{"formula": "silicon-I", "case": "interstitial hydrogen atom paired with an interstitial carbon atom, charge 0, spin 1/2, about C1 symmetry, nucleus: Si with 1 C at 1.91 Å and 3 Si at 2.32 to 2.44 Å, 2.77 Å from the atom with the most spin", "xc": "DD-PBE0 on HSE06 geometries", "remark": "the isotropic part lacks core polarization", "Fermi-contact hyperfine coupling a for silicon-29 [MHz]": -41.4, "axial component b of the ²⁹Si hyperfine tensor (A∥ = a + 2b) [MHz]": -0.82}
{"formula": "beta-silicon nitride", "sg": "P6_3/m", "case": "interstitial hydrogen atom paired with a silicon-on-nitrogen antisite, charge -1, spin 1/2, on the N site with 3 Si at a mean 1.74 Å, about C1 symmetry, nucleus: Si with 4 N at 1.70 to 1.74 Å, 4.05 Å from the atom with the most spin", "xc": "HSE06", "remark": "this charge is never the stable one; the isotropic part lacks core polarization", "Fermi-contact hyperfine coupling a for silicon-29 [MHz]": -17.5, "axial component b of the ²⁹Si hyperfine tensor (A∥ = a + 2b) [MHz]": -0.81}
{"formula": "α-quartz silica", "case": "silicon-site vacancy paired with arsenic replacing silicon, charge 0, spin 1/2, about C1 symmetry, nucleus: Si with 4 O at 1.61 to 1.62 Å, 3.12 Å from the atom with the most spin", "xc": "HSE06", "remark": "the isotropic part lacks core polarization", "Fermi-contact hyperfine coupling a for silicon-29 [MHz]": 0.06, "axial component b of the ²⁹Si hyperfine tensor (A∥ = a + 2b) [MHz]": -0.41}
{"formula": "4H-SiC", "sg": "P63mc", "case": "As on Si's site next to a vacancy of C, 4H polytype, charge +2, spin 1/2, on the hexagonal site of C and the hexagonal site of Si, about C3v symmetry, nucleus: Si with 4 C at 1.87 to 1.93 Å, 5.33 Å from the atom with the most spin, mean of 6 alike", "xc": "DD-PBE0 on HSE06 geometries", "remark": "the isotropic part lacks core polarization", "Fermi-contact hyperfine coupling a for silicon-29 [MHz]": -3.63, "axial component b of the ²⁹Si hyperfine tensor (A∥ = a + 2b) [MHz]": -0.24}
{"formula": "disilicon dinitride oxide", "sg": "Cmc2_1", "case": "carbon replacing nitrogen, charge 0, spin 1/2, about C1 symmetry, nucleus: Si with 1 O at 1.62 Å and 3 N at 1.71 to 1.73 Å, 4.42 Å from the atom with the most spin", "xc": "DD-PBE0 on HSE06 geometries", "remark": "the isotropic part lacks core polarization", "Fermi-contact hyperfine coupling a for silicon-29 [MHz]": -5.18, "axial component b of the ²⁹Si hyperfine tensor (A∥ = a + 2b) [MHz]": -0.56}